Calculated properties

ordered As2Se1.5S1.5, atomically thin sheet, +2% uniaxial strain along the shortest lattice vector
functional: PBE
remark: doubtful
lattice constant a: 4.624 Å